Relaxed structures from a DFT study of an ordered monolayer of the carboxylic acid C12H24O2 (R-COOH → RCOO* + H*, R = undecyl, H* on a surface anion) on bare AlN(10-10)

They can include metastable forms, forms that only their symmetry keeps from distorting, and reference structures, such as a clean host or a free molecule. Many lattices were held, and may come from another functional. Learned potentials proposed many of the starting structures, and made any amorphous part.

A slab (24 Al, 24 C, 48 H, 24 N and 4 O atoms), relaxed in rev-vdW-DF2 with the first 24 atoms held:
124
Lattice="-7.8182 1.4622 0 -0.3952 -5.8486 0 0 0 42" pbc="T T F"
N -2.651 -4.917 1
N -7.731 -1.993 1
N -4.993 -0.531 1
Al -6.907 -3.536 1.201
Al -4.17 -2.074 1.201
Al -1.432 -0.612 1.201
Al -1.557 -3.671 1.763
N -5.19 -3.458 1.84
N -2.452 -1.996 1.84
Al -6.638 -0.746 1.763
Al -3.9 0.716 1.763
N -7.532 0.928 1.84
N -1.293 -4.165 3.64
N -6.374 -1.241 3.64
N -3.636 0.221 3.64
Al -0.405 -5.829 3.68
Al -5.485 -2.905 3.68
Al -2.747 -1.443 3.68
Al -2.936 -4.384 4.512
N -6.57 -4.168 4.535
Al -0.198 -2.921 4.512
N -3.832 -2.706 4.535
N -1.094 -1.244 4.535
Al -5.279 0.003 4.512
N -2.656 -4.889 6.327
Al -6.853 -3.644 6.344
Al -4.107 -2.184 6.35
N -7.747 -1.97 6.343
Al -1.372 -0.719 6.342
N -5.01 -0.509 6.328
Al -4.308 -5.101 7.213
Al -1.576 -3.646 7.249
N -5.218 -3.43 7.232
N -2.449 -1.966 7.234
Al -6.644 -0.73 7.245
N -7.546 0.95 7.258
Al -0.409 -5.829 9.047
Al -2.781 -1.473 9.049
N -3.621 0.222 8.992
N -1.301 -4.174 9.086
Al -5.429 -2.898 9.06
N -6.371 -1.24 9.076
Al -3.021 -4.301 9.894
N -6.549 -4.212 9.893
Al -0.197 -2.923 9.946
N -3.833 -2.687 9.888
N -1.085 -1.264 9.917
Al -5.218 -0.013 9.91
H -6.692 -3.859 10.853
H -1.265 -1.002 10.9
O -3.026 -5.032 11.616
O -7.655 -2.049 11.593
O -4.704 -0.106 11.687
C -3.581 0.199 12.226
C -0.356 -3.407 12.811
H -0.418 -5.501 13.127
O -1.028 -2.444 13.187
H -4.276 -2.105 13.588
H -6.745 -3.272 13.658
C -7.846 -3.153 13.668
H -2.291 -0.509 13.719
C -3.337 -0.168 13.656
H -3.779 -5.07 14.234
C -4.27 -1.219 14.25
H -5.308 -0.84 14.286
C -0.561 -4.595 15.094
H -1.641 -4.359 15.078
H -0.382 -0.898 15.191
H -2.755 -2.002 15.565
C -3.789 -1.614 15.647
H -4.763 -3.548 15.702
H -7.9 -2.314 15.661
H -6.665 1.162 15.827
C -7.752 1.376 15.796
C -4.665 -2.65 16.346
H -3.728 -0.708 16.284
H -5.69 -2.251 16.471
C -0.495 -0.141 17.216
H -1.574 0.111 17.194
H -0.819 -2.278 17.27
H -3.085 -3.473 17.573
C -4.107 -3.066 17.707
H -0.406 -5.21 17.835
H -4.701 0.86 17.805
C -0.31 -1.507 17.879
H -7.052 -0.31 17.873
H -3.992 -2.164 18.343
C -4.968 -4.091 18.443
H -5.985 -3.678 18.592
C -0.832 -1.569 19.314
H -1.91 -1.313 19.325
H -1.17 -3.705 19.391
H -3.37 -4.922 19.644
C -4.388 -4.509 19.793
H -7.374 -1.745 19.92
H -0.326 -0.793 19.92
H -4.975 -0.585 19.892
C -0.63 -2.934 19.972
H -4.26 -3.611 20.43
C -4.853 0.314 20.53
H -5.873 0.725 20.67
C -1.087 -2.985 21.43
H -2.166 -2.739 21.486
H -1.416 -5.12 21.565
H -3.259 -0.494 21.752
H -5.232 -2.047 21.935
C -4.287 -0.105 21.886
H -7.59 -3.149 21.981
H -0.563 -2.195 22.001
C -0.84 -4.338 22.097
H -4.588 -5.061 22.537
C -5.141 -1.159 22.591
H -6.168 -0.768 22.716
C -1.206 -4.365 23.582
H -2.273 -4.101 23.698
H -3.567 -1.998 23.849
H -1.153 -0.663 23.766
C -4.582 -1.579 23.95
H -0.635 -3.577 24.109
H -7.304 1.301 24.134
C -0.941 -5.721 24.237
H -5.215 -2.342 24.431
H -4.518 -0.717 24.635
H -0.787 0.14 25.311

A slab (24 Al, 24 C, 48 H, 24 N and 4 O atoms), relaxed in rev-vdW-DF2 with the first 24 atoms held:
124
Lattice="8.2133 4.3864 0 -2.3426 4.3864 0 0 0 42" pbc="T T F"
N 0.482 2.393 1
N 3.22 3.856 1
N 5.958 5.318 1
Al 1.306 0.851 1.201
Al 4.044 2.313 1.201
Al 6.782 3.775 1.201
Al -1.162 2.178 1.763
Al 1.576 3.64 1.763
N -2.057 3.853 1.84
Al 4.313 5.102 1.763
N 0.681 5.315 1.84
N 3.419 6.777 1.84
N -0.898 1.683 3.64
N 1.839 3.146 3.64
N 4.577 4.608 3.64
Al -0.01 0.019 3.68
Al 2.728 1.481 3.68
Al 5.466 2.944 3.68
Al 0.197 2.927 4.512
Al 2.935 4.389 4.512
N -0.699 4.605 4.535
Al 5.672 5.851 4.512
N 2.039 6.067 4.535
N 4.776 7.529 4.535
Al 1.361 0.743 6.338
N 0.46 2.412 6.326
Al 6.834 3.664 6.348
N 3.218 3.883 6.327
N 5.945 5.345 6.346
Al 4.109 2.202 6.351
Al -1.172 2.201 7.242
Al 1.566 3.666 7.205
N 0.655 5.33 7.22
N -2.069 3.878 7.255
Al 4.296 5.127 7.26
N 3.414 6.813 7.251
Al 2.794 1.494 9.038
N 1.848 3.131 8.983
Al 8.198 4.403 9.037
N -0.887 1.691 9.088
Al 5.409 2.901 9.087
N 4.577 4.606 9.085
Al 0.248 2.949 9.888
Al 2.871 4.439 9.898
N -0.685 4.579 9.901
Al 5.656 5.859 9.95
N 2.035 6.039 9.89
N 4.775 7.523 9.901
H -0.852 4.839 10.885
H 4.641 7.821 10.882
O 0.87 2.585 11.598
O 2.808 3.762 11.646
O 5.907 5.345 11.656
C 1.988 2.932 12.15
O 6.337 7.342 12.624
C 6.281 6.105 12.68
H 1.932 5.911 13.1
H 1.784 1.345 13.539
C 2.298 2.321 13.486
H 7.383 4.53 13.528
H 4.272 3.18 13.7
C 3.784 2.199 13.825
C 6.668 5.292 13.891
H 1.794 2.964 14.238
H 5.778 4.713 14.2
H -0.316 2.493 14.68
H 3.542 5.105 15.035
C 7.263 6.062 15.066
H -1.711 4.624 15.317
C 1.618 6.077 15.257
H 1.06 5.126 15.381
H 3.645 6.797 15.54
C 3.068 5.863 15.69
H 6.469 6.552 15.655
C -0.126 0.738 15.949
H 3.481 2.407 15.955
H 7.438 4.308 16.325
H 1.216 2.226 16.775
H 5.097 4.446 17.005
C 0.57 1.4 17.135
C 3.171 5.422 17.153
H -0.18 4.33 17.256
H 2.59 4.487 17.291
H 5.181 6.138 17.514
C 4.601 5.203 17.644
H -0.178 1.869 17.799
H 2.678 6.179 17.795
C -0.93 4.789 17.929
H -1.581 3.956 18.264
H 2.789 1.819 18.813
H 6.6 3.775 18.931
C 4.684 4.762 19.107
C -0.224 5.386 19.143
H 4.1 3.83 19.244
H 1.374 3.936 19.283
H 6.701 5.469 19.426
C 6.121 4.537 19.579
H 4.197 5.522 19.75
H 1.371 1.471 19.807
C 0.585 4.358 19.933
H -0.072 3.508 20.203
H 5.815 7.509 20.823
H 1.864 5.787 20.93
C 6.249 4.109 21.04
H 5.678 3.173 21.204
C 1.218 4.928 21.201
H 0.056 0.443 21.265
H 2.831 3.492 21.339
C 5.361 8.287 21.466
H 5.778 4.871 21.692
H 0.424 5.341 21.853
C 2.042 3.913 21.991
H 1.396 3.058 22.278
H 3.304 5.375 22.949
C 5.527 7.902 22.935
H -1.624 3.381 23.198
C 2.682 4.509 23.245
H 5.004 6.959 23.166
H 4.37 3.138 23.412
H 7.455 4.294 23.598
H 1.89 4.915 23.899
C 3.536 3.513 24.026
H 2.941 2.641 24.343
H 3.964 3.973 24.931

A slab (24 Al, 24 C, 48 H, 24 N and 4 O atoms), relaxed in rev-vdW-DF2 with the first 24 atoms held:
124
Lattice="8.2133 4.3864 0 -2.3426 4.3864 0 0 0 42" pbc="T T F"
N 0.482 2.393 1
N 3.22 3.856 1
N 5.958 5.318 1
Al 1.306 0.851 1.201
Al 4.044 2.313 1.201
Al 6.782 3.775 1.201
Al -1.162 2.178 1.763
Al 1.576 3.64 1.763
N -2.057 3.853 1.84
Al 4.313 5.102 1.763
N 0.681 5.315 1.84
N 3.419 6.777 1.84
N -0.898 1.683 3.64
N 1.839 3.146 3.64
N 4.577 4.608 3.64
Al -0.01 0.019 3.68
Al 2.728 1.481 3.68
Al 5.466 2.944 3.68
Al 0.197 2.927 4.512
Al 2.935 4.389 4.512
N -0.699 4.605 4.535
Al 5.672 5.851 4.512
N 2.039 6.067 4.535
N 4.776 7.529 4.535
Al 1.369 0.746 6.347
Al 4.099 2.198 6.349
N 0.466 2.419 6.347
Al 6.839 3.668 6.337
N 3.198 3.874 6.328
N 5.953 5.345 6.326
N -2.069 3.876 7.249
Al 4.296 5.126 7.213
N 0.655 5.341 7.249
Al 7.036 6.582 7.241
N 3.418 6.807 7.218
Al 1.565 3.67 7.26
Al -0.009 0.017 9.028
Al 5.418 2.899 9.034
N 4.584 4.599 8.992
Al 2.797 1.511 9.081
N 1.841 3.15 9.087
N 7.305 6.06 9.087
Al 0.196 2.941 9.94
Al 2.927 4.476 9.91
N -0.695 4.608 9.893
Al 5.635 5.825 9.914
N 2.06 6.061 9.895
N 4.786 7.496 9.882
H -0.877 4.899 10.866
H 4.688 7.795 10.863
O 5.614 4.991 11.577
O 0.493 2.554 11.692
O 3.525 4.134 11.659
C 4.735 4.18 12.06
O -1.62 3.047 12.3
H 2.91 6.627 12.478
C -0.432 2.843 12.593
C 5.2 3.179 13.075
H 6.223 3.43 13.399
H 3.225 2.848 13.868
C 0.092 3.016 14.002
H 0.448 4.064 14.028
H 0.993 2.39 14.126
C 4.254 2.951 14.255
H 2.255 5.214 14.371
H 6.276 7.398 14.725
H 7.081 5.009 14.815
H 4.263 3.835 14.918
C 2.291 6.088 15.048
C -0.933 2.765 15.109
H 3.344 6.165 15.384
C 7.317 5.717 15.634
H 0.141 1.095 15.946
H 2.672 1.439 15.921
H -0.742 3.45 15.952
H 1.602 3.695 16.32
C 1.386 5.847 16.256
H 5.328 5.572 16.488
C 6.382 5.49 16.82
H 4.08 7.709 16.811
H 3.804 2.319 16.95
C 1.69 4.554 17.011
H 2.746 4.561 17.346
C 6.595 4.152 17.523
H 6.529 6.306 17.554
H 5.315 8.456 17.827
H -0.281 4.439 17.896
H 0.802 2.171 18.134
C 0.775 4.333 18.215
H 4.642 4.03 18.444
C 5.705 3.969 18.75
H 3.445 6.195 18.788
C 0.961 2.973 18.882
H 0.942 5.136 18.958
H 2.013 2.869 19.215
H 5.863 4.815 19.446
C 3.594 7.039 19.488
H -1.022 2.822 19.731
H 4.653 6.977 19.81
H 0.099 0.587 20.051
C 0.03 2.751 20.072
H 3.968 2.561 20.368
H 2.712 4.697 20.721
C 2.679 6.862 20.699
C 0.247 1.413 20.774
H 0.166 3.573 20.8
H 1.303 1.34 21.099
H 5.182 3.311 21.407
C 2.866 5.534 21.43
H 6.492 5.633 21.652
H 3.913 5.445 21.779
C 7.547 5.589 21.982
H 5.329 7.797 22.034
H 0.877 5.482 22.265
C 1.919 5.372 22.619
H -0.535 2.045 22.685
H 1.899 3.191 22.655
C 7.804 4.271 22.709
H -1.721 4.228 23.098
C 2.075 4.036 23.342
H 2.085 6.202 23.33
H 7.12 4.138 23.563
H 3.092 3.921 23.75
H 1.364 3.942 24.179

A slab (16 Al, 12 C, 24 H, 16 N and 2 O atoms), relaxed in rev-vdW-DF2 with the first 16 atoms held:
70
Lattice="-5.0804 2.9243 0 -0.3952 -5.8486 0 0 0 42" pbc="T T F"
N -4.994 -0.531 1
N -2.256 0.931 1
Al -4.17 -2.074 1.201
Al -1.432 -0.612 1.201
Al -1.557 -3.671 1.763
N -2.452 -1.996 1.84
Al -3.9 0.716 1.763
N -4.794 2.39 1.84
N -1.293 -4.165 3.64
N -3.636 0.221 3.64
Al -0.405 -5.829 3.68
Al -2.747 -1.443 3.68
Al -2.936 -4.384 4.512
Al -0.198 -2.921 4.512
N -3.832 -2.706 4.535
N -1.094 -1.244 4.535
Al -4.114 -2.181 6.344
Al -1.369 -0.724 6.349
N -5.005 -0.503 6.33
N -2.272 0.95 6.336
Al -1.574 -3.636 7.214
N -2.479 -1.962 7.243
N -4.794 2.411 7.235
Al -3.915 0.732 7.251
N -1.284 -4.171 8.997
Al -0.044 -0.022 9.044
Al -2.695 -1.428 9.073
N -3.648 0.214 9.112
Al -2.903 -4.375 9.878
Al -0.283 -2.854 9.902
N -3.82 -2.733 9.88
N -1.091 -1.235 9.919
H -3.952 -2.428 10.854
O -2.381 -4.505 11.648
O -0.266 -3.701 11.622
C -1.185 -4.452 12.108
H -1.707 -1.125 12.671
H -4.966 -2.91 13.035
C -0.848 -5.343 13.275
C -1.537 -0.524 13.584
H -2.489 -0.001 13.789
H -0.632 -4.695 14.147
H -2.553 -3.03 14.248
H -0.266 -2.006 14.526
C -1.183 -1.429 14.761
C -2.318 -2.389 15.121
H -3.239 -1.802 15.313
H -0.936 -0.812 15.649
H -2.977 0.972 15.825
H -1.091 -3.841 16.167
C -2.022 -3.263 16.339
C -3.157 -4.224 16.694
H -4.084 -3.642 16.869
H -1.808 -2.612 17.209
H -3.853 -0.825 17.42
H -1.551 0.164 17.738
C -2.468 0.76 17.92
C -3.616 -0.179 18.289
H -4.53 0.419 18.478
H -2.631 -4.435 18.782
H -4.673 -2.66 18.956
H -2.406 -1.643 19.332
C -3.331 -1.058 19.507
C -4.479 -2.015 19.835
H -0.325 -4.354 19.987
H -3.124 -0.416 20.385
H -3.294 -3.476 20.943
C -4.217 -2.884 21.064
H -4.649 2.26 21.246
H -4.098 -2.266 21.969

A slab (16 Al, 12 C, 24 H, 16 N and 2 O atoms), relaxed in rev-vdW-DF2 with the first 16 atoms held:
70
Lattice="5.4756 2.9243 0 -2.3426 4.3864 0 0 0 42" pbc="T T F"
N 0.482 2.393 1
N 3.22 3.856 1
Al 1.306 0.851 1.201
Al 4.044 2.313 1.201
Al -1.162 2.178 1.763
Al 1.576 3.64 1.763
N -2.057 3.853 1.84
N 0.681 5.315 1.84
N -0.898 1.683 3.64
N 1.839 3.146 3.64
Al -0.01 0.019 3.68
Al 2.728 1.481 3.68
Al 0.197 2.927 4.512
Al 2.935 4.389 4.512
N -0.699 4.605 4.535
N 2.039 6.067 4.535
Al 1.358 0.742 6.343
N 0.459 2.414 6.331
N 3.218 3.884 6.336
Al 4.109 2.201 6.351
Al 1.561 3.666 7.206
N 0.658 5.333 7.223
Al -1.174 2.204 7.259
N -2.062 3.888 7.256
Al 2.787 1.493 9.035
N 1.843 3.134 8.992
N -0.89 1.683 9.117
Al 5.418 2.898 9.084
Al 0.236 2.948 9.887
Al 2.86 4.449 9.888
N -0.685 4.584 9.906
N 2.03 6.051 9.897
H -0.848 4.876 10.879
O 0.842 2.608 11.633
O 2.785 3.774 11.638
C 2.008 2.894 12.119
H 2.178 6.363 12.691
H -0.151 5.447 13.162
C 2.472 2.119 13.323
C 3.967 2.269 13.602
H 4.198 3.336 13.773
H 1.864 2.448 14.188
H -1.295 2.823 14.26
H 1.895 4.756 14.614
C 2.084 5.831 14.801
C 3.562 6.038 15.133
H -1.728 4.195 15.294
H 1.476 6.094 15.69
H 0.644 2.283 15.901
H 3.845 4.179 16.213
C 4.012 5.263 16.372
C -0.004 2.58 16.75
H 0.165 3.666 16.894
H 3.366 5.545 17.227
H 2.539 1.797 17.478
H 0.278 0.74 17.857
C 0.444 1.826 18.002
C 1.912 2.074 18.349
H 2.075 3.159 18.502
H -0.195 2.119 18.859
H 2.137 5.664 18.995
H -0.102 4.609 19.422
C 2.404 1.308 19.577
C 1.539 5.943 19.882
H 4.046 2.641 20.028
H 1.792 1.584 20.458
H 1.894 4.089 20.975
C 2.044 5.174 21.102
H 3.119 5.346 21.274
H 1.506 5.479 22.014

A slab (16 Al, 12 C, 24 H, 16 N and 2 O atoms), relaxed in rev-vdW-DF2 with the first 16 atoms held:
70
Lattice="-5.0804 2.9243 0 -0.3952 -5.8486 0 0 0 42" pbc="T T F"
N -4.994 -0.531 1
N -2.256 0.931 1
Al -4.17 -2.074 1.201
Al -1.432 -0.612 1.201
Al -1.557 -3.671 1.763
N -2.452 -1.996 1.84
Al -3.9 0.716 1.763
N -4.794 2.39 1.84
N -1.293 -4.165 3.64
N -3.636 0.221 3.64
Al -0.405 -5.829 3.68
Al -2.747 -1.443 3.68
Al -2.936 -4.384 4.512
Al -0.198 -2.921 4.512
N -3.832 -2.706 4.535
N -1.094 -1.244 4.535
Al -1.375 -0.716 6.342
N -5 -0.509 6.335
N -2.274 0.958 6.332
Al -4.11 -2.19 6.35
Al -1.574 -3.637 7.215
N -2.463 -1.953 7.243
N -4.814 2.4 7.233
Al -3.908 0.734 7.251
N -1.295 -4.177 8.998
Al -5.44 -2.905 9.041
Al -2.783 -1.475 9.071
N -3.623 0.227 9.112
Al -2.957 -4.259 9.879
Al -0.212 -2.97 9.906
N -3.851 -2.691 9.905
N -1.071 -1.287 9.892
H -1.255 -0.991 10.86
O -2.296 -4.699 11.592
O -0.365 -3.516 11.691
C -1.166 -4.421 12.125
H -1.686 -1.05 12.921
H -4.888 -2.843 12.956
C -0.73 -5.254 13.302
C -1.395 -0.402 13.767
H -2.315 0.147 14.039
H -0.403 -4.577 14.112
H -2.35 -2.883 14.464
H -5.139 1.062 14.65
C -0.964 -1.289 14.932
C -2.083 -2.252 15.336
H -2.995 -1.665 15.566
H -0.678 -0.666 15.802
H -2.768 1.135 16.048
H -0.848 -3.745 16.314
C -1.753 -3.143 16.532
C -2.905 -4.074 16.914
H -3.809 -3.466 17.116
H -1.489 -2.509 17.401
H -3.659 -0.642 17.632
H -1.321 0.271 17.922
C -2.216 0.891 18.126
C -3.384 -0.018 18.506
H -4.276 0.603 18.724
H -2.345 -4.319 18.99
H -4.486 -2.486 19.141
H -2.189 -1.526 19.501
C -3.099 -0.927 19.702
C -4.26 -1.868 20.031
H -5.17 -1.268 20.219
H -2.866 -0.307 20.589
H -3.088 -3.392 21.064
C -3.987 -2.774 21.23
H -4.435 2.393 21.423
H -3.817 -2.182 22.144

A slab (40 Al, 24 C, 48 H, 40 N and 4 O atoms), relaxed in rev-vdW-DF2 with the first 40 atoms held:
156
Lattice="-13.2937 -1.4621 0 -0.3952 -5.8486 0 0 0 42" pbc="T T F"
N -5.389 -6.379 1
N -13.207 -4.917 1
N -2.651 -4.917 1
N -10.469 -3.455 1
N -7.731 -1.993 1
Al -12.383 -6.46 1.201
Al -9.645 -4.998 1.201
Al -6.907 -3.536 1.201
Al -4.17 -2.074 1.201
Al -1.432 -0.612 1.201
N -10.665 -6.383 1.84
Al -4.295 -5.133 1.763
N -7.927 -4.92 1.84
Al -12.113 -3.671 1.763
Al -1.557 -3.671 1.763
N -5.19 -3.458 1.84
Al -9.376 -2.209 1.763
N -13.008 -1.996 1.84
N -2.452 -1.996 1.84
Al -6.638 -0.747 1.763
N -4.031 -5.627 3.64
N -11.849 -4.165 3.64
N -1.293 -4.165 3.64
N -9.112 -2.703 3.64
N -6.374 -1.241 3.64
Al -10.961 -5.829 3.68
Al -0.405 -5.829 3.68
Al -8.223 -4.367 3.68
Al -5.485 -2.905 3.68
Al -2.747 -1.443 3.68
N -12.045 -7.092 4.535
Al -5.674 -5.846 4.512
N -9.308 -5.63 4.535
Al -2.936 -4.384 4.512
N -6.57 -4.168 4.535
Al -10.754 -2.921 4.512
Al -0.198 -2.921 4.512
N -3.832 -2.706 4.535
Al -8.017 -1.459 4.512
N -1.094 -1.244 4.535
Al -9.594 -5.105 6.341
N -13.208 -4.894 6.335
N -2.659 -4.887 6.324
N -10.492 -3.432 6.333
N -7.749 -1.985 6.325
Al -1.37 -0.716 6.344
Al -12.325 -6.577 6.351
N -5.398 -6.348 6.351
Al -6.844 -3.66 6.354
Al -4.108 -2.183 6.357
N -10.677 -6.343 7.246
Al -4.295 -5.081 7.228
N -7.95 -4.92 7.23
Al -1.568 -3.635 7.216
N -5.208 -3.421 7.246
Al -9.4 -2.18 7.213
N -13.025 -1.985 7.241
N -2.455 -1.954 7.239
Al -6.661 -0.746 7.219
Al -12.123 -3.651 7.26
Al -8.183 -4.373 9.037
N -1.286 -4.175 8.999
N -9.116 -2.727 8.997
Al -13.646 -7.289 9.055
Al -11.003 -5.867 9.075
N -3.99 -5.611 9.077
N -11.839 -4.164 9.127
Al -5.455 -2.937 9.134
Al -2.779 -1.474 9.066
N -6.393 -1.269 9.073
Al -5.722 -5.745 9.693
N -12.052 -7.089 9.919
N -9.291 -5.671 9.891
Al -2.946 -4.253 9.883
N -6.576 -4.195 9.894
Al -0.221 -2.962 9.913
Al -10.767 -2.813 9.905
N -3.829 -2.68 9.917
Al -8.049 -1.503 9.886
N -1.072 -1.275 9.895
H -9.478 -5.382 10.862
H -1.263 -0.981 10.863
O -2.338 -4.682 11.611
O -10.068 -3.263 11.626
O -0.431 -3.447 11.709
O -8.165 -2.026 11.668
C -1.303 -4.237 12.222
C -8.962 -2.903 12.167
H -7.654 -5.238 12.35
H -13.216 -2.212 12.756
H -6.486 -4.027 12.854
C -7.384 -4.575 13.189
H -12.36 -7.003 13.4
C -8.538 -3.579 13.441
H -5.83 -1.246 13.354
C -1.077 -4.739 13.615
C -12.983 -1.535 13.598
H -9.404 -4.111 13.858
H -5.036 -5.961 14.02
H -2.045 -5.07 14.021
H -11.986 -4.013 14.05
H -0.683 -3.926 14.245
H -8.208 -2.808 14.161
C -5.603 -0.617 14.239
C -7.104 -5.422 14.428
H -4.565 -3.24 14.533
H -8.036 -5.944 14.721
C -13.034 -2.328 14.903
C -11.949 -3.398 14.971
H -10.963 -2.895 14.957
H -0.74 -1.334 14.998
H -3.391 -2.112 15.231
H -10.916 -5.911 15.257
H -6.844 -4.764 15.281
C -4.38 -2.584 15.407
C -5.462 -1.504 15.478
H -6.436 -1.994 15.676
H -3.431 -5.196 15.845
H -12.937 -1.642 15.764
C -10.881 -5.332 16.203
H -12.996 -4.835 16.223
H -9.917 -4.787 16.187
C -12.019 -4.311 16.198
H -9.287 -1.937 16.343
H -5.27 -0.862 16.362
H -2.269 -4.064 16.557
C -3.27 -4.517 16.705
C -4.334 -3.422 16.689
H -5.327 -3.885 16.848
H -11.98 -3.702 17.122
H -1.991 -1.265 17.135
H -8.736 -6.65 17.31
H -7.992 -3.844 17.333
C -9.271 -1.403 17.315
H -11.805 -6.896 17.392
C -10.868 -6.308 17.38
H -4.177 -2.749 17.554
H -0.821 -0.158 17.859
C -3.266 -5.339 17.997
C -1.823 -0.604 18.005
H -4.27 -5.782 18.149
H -10.847 -5.743 18.332
C -7.967 -3.339 18.319
H -7.057 -2.711 18.312
H -10.111 -3.049 18.449
C -9.192 -2.431 18.443
H -3.096 -4.666 18.86
H -6.966 -5.017 19.302
H -1.075 -2.239 19.251
C -1.828 -1.435 19.287
H -8.741 -5.048 19.435
C -7.86 -4.385 19.427
H -9.166 -1.91 19.419
H -2.812 -1.905 19.451
H -1.61 -0.81 20.168
H -7.797 -3.907 20.418

A slab (40 Al, 24 C, 48 H, 40 N and 4 O atoms), relaxed in rev-vdW-DF2 with the first 40 atoms held:
156
Lattice="-1.9475 10.235 0 -7.8182 1.4622 0 0 0 42" pbc="T T F"
N -2.256 0.931 1
N -7.336 3.856 1
N -4.598 5.318 1
N -1.861 6.78 1
N -6.941 9.704 1
Al -6.512 2.313 1.201
Al -3.774 3.775 1.201
Al -1.037 5.237 1.201
Al -6.117 8.161 1.201
Al -3.379 9.623 1.201
Al -1.162 2.178 1.763
N -4.794 2.39 1.84
N -2.057 3.852 1.84
Al -6.243 5.102 1.763
Al -3.505 6.564 1.763
N -7.137 6.777 1.84
N -4.399 8.239 1.84
Al -8.585 9.489 1.763
Al -5.847 10.951 1.763
N -9.48 11.163 1.84
N -0.898 1.683 3.64
N -5.979 4.608 3.64
N -3.241 6.07 3.64
N -8.321 8.994 3.64
N -5.583 10.456 3.64
Al -0.01 0.019 3.68
Al -5.09 2.944 3.68
Al -2.352 4.406 3.68
Al -7.433 7.33 3.68
Al -4.695 8.792 3.68
Al -2.541 1.465 4.512
N -6.175 1.681 4.535
N -3.437 3.143 4.535
Al -7.621 4.389 4.512
Al -4.884 5.851 4.512
N -8.517 6.067 4.535
Al -2.146 7.314 4.512
N -5.78 7.529 4.535
N -3.042 8.991 4.535
Al -7.226 10.238 4.512
N -2.262 0.961 6.347
Al -6.452 2.204 6.341
N -7.343 3.88 6.324
Al -0.99 5.133 6.344
N -4.594 5.347 6.34
N -1.893 6.8 6.332
N -6.958 9.718 6.324
Al -3.708 3.666 6.352
Al -6.051 8.043 6.355
Al -3.322 9.504 6.353
Al -1.159 2.219 7.222
N -4.805 2.403 7.231
Al -6.247 5.134 7.21
N -7.167 6.79 7.22
Al -8.616 9.51 7.207
Al -5.868 10.957 7.213
N -9.488 11.199 7.229
N -2.066 3.89 7.271
Al -3.521 6.6 7.283
N -4.415 8.272 7.251
Al -5.029 2.954 9.04
N -5.952 4.604 8.997
Al -7.392 7.341 9.027
N -8.348 8.976 8.991
N -0.853 1.682 9.07
Al -2.393 4.382 9.11
Al -4.674 8.747 9.135
Al -1.997 10.193 9.052
N -5.596 10.431 9.055
N -3.239 6.072 9.154
Al -2.582 1.542 9.699
N -6.158 1.662 9.85
Al -7.264 10.209 9.846
N -3.423 3.096 9.927
Al -7.56 4.402 9.888
N -8.492 6.024 9.911
Al -4.975 5.951 9.907
Al -2.16 7.42 9.943
N -5.819 7.546 9.897
N -3.041 9.003 9.936
H -6.348 1.891 10.835
H -8.645 6.353 10.875
O -6.954 3.985 11.618
O -5.068 5.228 11.634
O -1.388 6.893 11.641
O -7.459 9.78 11.618
C -5.768 4.261 12.067
C -8.066 8.746 12.08
H -5.423 8.536 12.444
H -3.186 3.881 12.521
H -5.209 2.335 12.704
H -7.32 6.917 12.805
C -5.17 3.363 13.119
C -7.357 7.966 13.158
C -5.949 8.503 13.415
C -3.737 3.752 13.469
H -3.238 8.419 13.596
H -2.883 1.785 13.812
H -1.065 3.545 13.767
H -6.023 9.548 13.769
H -5.841 3.346 13.997
H -3.74 4.74 13.963
H -4.987 6.663 14.022
H -7.989 7.952 14.065
C -2.988 2.751 14.346
C -5.109 7.696 14.401
C -3.732 8.343 14.585
C -1.608 3.308 14.704
H -3.875 9.385 14.933
H -8.82 10.059 14.887
H -0.436 1.508 15.005
H -1.751 4.278 15.222
H -6.769 5.042 15.17
H -2.568 6.61 15.159
H -3.556 2.536 15.272
H -5.62 7.615 15.38
C -0.726 2.413 15.574
C -2.811 7.613 15.562
C -9.334 9.84 15.846
C -7.294 4.618 16.05
H -6.563 10.038 16.041
H -6.031 2.871 16.288
H -4.55 4.9 16.305
H -9.585 10.828 16.279
H -1.301 2.054 16.449
H -8.141 8.107 16.379
H -3.345 7.436 16.516
H -7.604 5.494 16.654
C -8.371 9.112 16.786
C -6.31 3.777 16.862
C -7.064 9.874 17.016
H -4.294 10.009 17.115
C -5.043 4.551 17.233
H -2.298 4.862 17.435
H -7.296 10.882 17.411
H -3.776 2.82 17.517
H -5.898 8.146 17.61
H -6.807 3.409 17.782
H -5.324 5.468 17.787
H -8.872 8.935 17.758
C -6.092 9.176 17.969
C -4.04 3.748 18.061
C -4.761 9.918 18.113
C -2.759 4.522 18.381
H -3.012 0.716 18.453
H -1.429 2.808 18.623
H -3.578 8.205 18.775
H -3.02 5.441 18.938
H -4.518 3.422 19.006
H -6.566 9.066 18.964
C -3.784 9.245 19.077
H -2.82 9.779 19.115
C -1.744 3.705 19.181
H -0.839 4.293 19.407
H -2.171 3.364 20.138
H -4.191 9.219 20.101
